First-principles data

[HSEsol] Mg₄Au (No. 139) (remark: doubtful: it relaxed to a cell whose proportions differ from the given one's by over 8%): lowest optical phonon at the zone centre (negative if imaginary) = 83.39 cm⁻¹
[PBEsol] ZnPd₅ (No. 65): density of states within about 0.2 eV of the Fermi level = 1.046 states/eV per atom
[AM05] half-Heusler PtTiGe, -1.6% biaxial strain in the (001) plane: energy relative to the unstrained cell = 5.050 meV/atom, mean in-plane stress, positive in tension = -3.081 GPa
[r2SCAN] RuYSi (No. 187): resistivity times mean free path, ρλ (in the basal plane) = 12.17 10⁻¹⁶ Ω m², resistivity times mean free path, ρλ (along c) = 13.15 10⁻¹⁶ Ω m²
[LDA] Co₃Nb (No. 69): magnetic moment = 0.3 μB per atom; vs observed: Co3Nb (C15, Fd-3m): saturation moment per atom = 0.128 μB
[r2SCAN] Ni₄Co₄AsP₃ (No. 107), at 10 GPa (remark: without LO-TO splitting): highest zone-center phonon = 501 cm⁻¹
[LDA] CsRb2K3TeS2Se3 (P1): volume = 34 Å³ per atom
[r2SCAN] ZrV₂N (No. 65) (remark: without LO-TO splitting): highest zone-center phonon = 624 cm⁻¹
[MACE-MPA-0 (machine-learned potential)] Pb₅Sn₃O₁₂ (No. 1): transverse speed of sound in a polycrystal = 2.046 km/s, elastic Debye temperature = 271.7 K
[MACE-MPA-0 (machine-learned potential)] InV₃ (No. 223): volume = 15 Å³ per atom
[LDA] AlBNP (No. 156): volume = 11 Å³ per atom
[GW (G0W0@r2SCAN)] InCaI₃ (No. 63): calculated band gap = 4.6 eV
[PET-OMAD-S (machine-learned potential)] Hf2N2Se (P63/mmc): elastic constant C44 = 81.76 GPa, Poisson's ratio (Hill average) = 0.289, longitudinal speed of sound in a polycrystal = 5.061 km/s, transverse speed of sound in a polycrystal = 2.756 km/s, elastic Debye temperature = 374.5 K
[r2SCAN] ZrHfNbN3 (P3m1), -1.5% biaxial strain in the (0001) plane: volume = 11 Å³ per atom
[PBEsol] VPtGa2 (P4/mmm) (remark: without LO-TO splitting): highest zone-center phonon = 268 cm⁻¹
[PBEsol] Zn₄Si (No. 229): volume = 17 Å³ per atom
[PBEsol] Y₂Ba₂O₅ (No. 46): shear modulus (Hill average) = 41.71 GPa, Young's modulus (Hill average) = 108.5 GPa, highest zone-centre vibration of the computed cell = 641.1 cm⁻¹, Poisson's ratio (Hill average) = 0.300, longitudinal speed of sound in a polycrystal = 5.185 km/s, transverse speed of sound in a polycrystal = 2.771 km/s
[PBEsol] LuCsO₂ (No. 194): electron effective mass = 0.44 electron masses
[BEEF-vdW] ordered TiS₀.₅Se₁.₅ (No. 6), +1.5% uniaxial strain along [100]: density of states within about 0.2 eV of the Fermi level = 0.249 states/eV per atom, energy relative to the unstrained cell = 0.002 meV/atom, uniaxial stress, positive in tension = 0.168 GPa
[PBEsol] CoPtO₂ (No. 166): density of states within about 0.2 eV of the Fermi level = 0.176 states/eV per atom, mean Fermi velocity = 6.277 10⁵ m/s, Drude plasma energy (mean over directions) = 4.593 eV, Drude plasma energy (in the basal plane) = 5.624 eV, resistivity times mean free path, ρλ (mean over directions) = 21.52 10⁻¹⁶ Ω m², resistivity times mean free path, ρλ (in the basal plane) = 14.35 10⁻¹⁶ Ω m²
[BLYP] Zn₃Hf (No. 194) (remark: doubtful: it includes the strain energy of another functional's geometry): formation energy = -0.2 eV per atom
[PET-OMat-S (machine-learned potential)] half-Heusler SnPtZr: mean lattice thermal conductivity at 300 K = 13.43 W/(m K), mean lattice thermal conductivity at 300 K with a single isotope of each element = 14.05 W/(m K)
[r2SCAN] AuSrBaP (No. 216): electron effective mass = 0.17 electron masses
[r2SCAN+D4] zinc-blende GaSb (F-43m), -1% biaxial strain in the (001) plane: calculated band gap = 0.5 eV; vs observed: unstrained GaSb (sphalerite, F-43m): band gap = 0.68 eV (298 K)